Simulation summary

With PBE0-1/3, we obtain for NiZrF6 (Fm-3m) (-1.5% biaxial strain in the (001) plane) a cell volume per atom of 15.6 Å³ per atom.